formula  space group  case  method  remark  result
rhombohedral In2PSb (11-20) surface  R3m  8.9 Å film  RPBE  -  valence band maximum below the vacuum level 4.8 eV
cubic ReBaO3  Pm-3m  Nb replacing Re, 25% Nb  DFT (PBEsol)  -  mean density of states in a window of roughly ±0.4 eV centred on EF 0.468 states/eV per atom
PdAu  P4/nmm  Cu substituting for Pd, 1 in 16  PET-MAD-S 1.6 (machine-learned potential)  -  substitution energy E_sub -0.1 eV
MnP-type zirconium monotelluride (1 0 0) surface  Pnma  11.1 Å film  DFT (PBE)  -  mean density of states in a window of roughly ±0.2 eV centred on EF 0.822 states/eV per atom
titanium(II) hydride  -  thin film exposing the (101) face, about 8 Å thick  DFT (PBEsol)  -  mean density of states in a window of roughly ±0.2 eV centred on EF 0.566 states/eV per atom
rhombohedral BAlSb2  R3m  -  DFT (PBE)  -  a-axis lattice constant 4.048 Å; cell length c 20.41 Å; ρ 4.838 g/cm3; mean nearest-neighbour (NN) spacing 2.405 Å; shortest interatomic distance 2.298 Å
hexagonal niobium(IV) oxide  P6_3/mmc  2D form, 3 layers  PBE+D3(BJ)  -  workfunction 7.1 eV
orthorhombic NiPtFe2 (1 1 0) surface  Pmmm  6.3 Å film  DFT-LDA  -  net magnetization 1.7 μB/atom
orthorhombic Cu2CoTi (1 1 0) surface  Pmmm  8.7 Å film  DFT (PBEsol)  doubtful: it includes the strain energy of another functional's geometry  surface energy per unit area 1.9 J/m^2
trigonal carborundum  P3m1  neutral Si interstitial, 40-atom cell  DFT (PBEsol)  doubtful  net magnetic moment of the simulation cell (spin only) 0.211 μB; largest single-site spin moment (m_max) 0.002 μB
ReSTe  F-43m  -  DFT (PBEsol)  -  ΔHf -0.4 eV per atom
orthorhombic MoW2Nb  Cmm2  -  DFT (PBEsol)  -  volume per atom 16 Å3/atom